Computed values

Fe2Ni9Sn (No. 123) by GGA-PBEsol => shear modulus (Hill average) 93.84 GPa, Young's modulus (Hill average) 244.7 GPa, elastic constant C11 296.7 GPa, elastic constant C12 162.2 GPa, elastic constant C13 168.1 GPa, elastic constant C33 279.6 GPa
Co2AlSi2 (No. 164) by MACE-MPA-0 (machine-learned potential) => shear modulus (Hill average) 92.89 GPa, Young's modulus (Hill average) 238.8 GPa, elastic constant C11 300.7 GPa, elastic constant C12 99.91 GPa, elastic constant C13 115.2 GPa, elastic constant C33 433.6 GPa
Mo2Co3Al (P4/mmm) by PET-OMat-S (machine-learned potential) => shear modulus (Hill average) 116.0 GPa, Young's modulus (Hill average) 296.1 GPa, energy relative to the Cmmm structure -66.74 meV/atom, Poisson's ratio (Hill average) 0.277, longitudinal speed of sound in a polycrystal 6.541 km/s, transverse speed of sound in a polycrystal 3.634 km/s
Ga3Al4As4Sb3 (No. 160) by MACE-MPA-0 (machine-learned potential) => shear modulus (Hill average) 28.25 GPa, Young's modulus (Hill average) 73.13 GPa, elastic constant C11 104.0 GPa, elastic constant C12 40.68 GPa, elastic constant C13 32.64 GPa, elastic constant C33 113.3 GPa
Mn2FeGe (No. 123) by MACE-MPA-0 (machine-learned potential) => shear modulus (Hill average) 66.34 GPa, Young's modulus (Hill average) 168.2 GPa, elastic constant C11 160.5 GPa, elastic constant C12 78.62 GPa, elastic constant C13 109.7 GPa, elastic constant C33 190.4 GPa
GaAl4As4Sb (I-4m2) by PET-OMat-S (machine-learned potential) => shear modulus (Hill average) 36.18 GPa, Young's modulus (Hill average) 90.75 GPa, elastic constant C11 116.1 GPa, elastic constant C12 23.70 GPa, elastic constant C13 44.87 GPa, elastic constant C33 94.04 GPa
LaCrC2 (No. 38) by PET-OMat-S (machine-learned potential) => shear modulus (Hill average) 43.03 GPa, Young's modulus (Hill average) 113.6 GPa, Poisson's ratio (Hill average) 0.320, longitudinal speed of sound in a polycrystal 5.145 km/s, transverse speed of sound in a polycrystal 2.647 km/s, elastic Debye temperature 361.7 K
Sc3Ga2N5 (No. 119) by GGA-PBEsol => shear modulus (Hill average) 55.77 GPa, Young's modulus (Hill average) 149.9 GPa, elastic constant C11 274.7 GPa, elastic constant C12 68.79 GPa, elastic constant C13 134.8 GPa
LiGaSTe (No. 9) by PET-MAD-S 1.6 (machine-learned potential) => shear modulus (Hill average) 18.87 GPa, Young's modulus (Hill average) 48.28 GPa, Poisson's ratio (Hill average) 0.280, longitudinal speed of sound in a polycrystal 3.933 km/s, transverse speed of sound in a polycrystal 2.175 km/s, elastic Debye temperature 248.1 K
Ag5Al4 (I4/mmm) by PET-MAD-S 1.6 (machine-learned potential) => shear modulus (Hill average) 20.00 GPa, Young's modulus (Hill average) 55.78 GPa, energy relative to the P-1 structure 5.32 meV/atom, Poisson's ratio (Hill average) 0.395, longitudinal speed of sound in a polycrystal 3.981 km/s, transverse speed of sound in a polycrystal 1.660 km/s
RaO (F-43m) by r2SCAN meta-GGA => shear modulus (Hill average) 7.90 GPa, Young's modulus (Hill average) 22.45 GPa, energy relative to the rocksalt structure 79.07 meV/atom, Poisson's ratio (Hill average) 0.421, longitudinal speed of sound in a polycrystal 2.878 km/s
CdHg3STe3 (No. 25) by PET-OMAD-S (machine-learned potential) => shear modulus (Hill average) 11.19 GPa, Young's modulus (Hill average) 30.91 GPa, Poisson's ratio (Hill average) 0.381, longitudinal speed of sound in a polycrystal 2.816 km/s, transverse speed of sound in a polycrystal 1.234 km/s, elastic Debye temperature 130.8 K